Simulation summary

the Σ25 (430)[001] symmetric tilt grain boundary in diamond-cubic Ge was studied in r²SCAN (remark: not checked against measurements; may depend on the cell's size), where its separation energy equals 1.81 J/m^2.

Within RPBE, the Σ9 (111)/(-1-15)[1-10] asymmetric tilt grain boundary in CsCl-type IrAl (remark: not checked against measurements) is found to have a separation energy of 2.86 J/m^2.

the Si-terminated fluorite CoSi2(111) / 3.3 Cl atoms per nm² / Si-terminated fluorite CoSi2(111) junction (listed from the bottom up, close-packed rows parallel, the two leads aligned) was studied in RPBE (remark: the same calculation in r2SCAN missed its lab check; an idealized interface; the parted faces rebuild; a lower structure may exist), where its smallest work of separation among the possible fracture planes equals 0.98 J/m^2.

the Σ17 (223)[1-10] symmetric tilt grain boundary in fcc Rh was studied in PBEsol (remark: not checked against measurements), where its separation energy equals 4.14 J/m^2.

(30-32)[1-210] symmetric tilt grain boundary in hcp Zr was studied in RPBE (remark: not checked against measurements; a lower structure may exist; may depend on the cell's size), where its separation energy equals 2.56 J/m^2.

the (20-23) twin boundary of WC (WC structure) was studied in RPBE (remark: not checked against measurements), where its separation energy equals 4.77 J/m^2.

Within RPBE, bcc-W(110)/O/bcc-W(110) with an interfacial O areal density of 15.8 nm⁻² (listed in order from bottom to top, close-packed rows aligned in plane) (remark: the same calculation in r2SCAN missed its lab check; an idealized interface) is found to have a smallest work of separation among the possible fracture planes of 0.32 J/m^2.

the (111)-oriented Al$_3$Sc–C–Al$_3$Sc sandwich with AuCu3-type leads and 3.5 interlayer atoms per nm² (stack order bottom → top, close-packed atomic rows parallel, both electrodes aligned) was studied in r²SCAN (remark: this method missed its lab check; an idealized interface; a lower structure may exist), where its smallest work of separation among the possible fracture planes equals 2.45 J/m^2.